compound  symmetry  method  worst-axis resistivity scaling figure of merit ρ0 × λ [×10⁻¹⁶ Ω m²]
Al5CuNi4  P4/mmm, #123  r²SCAN  11.5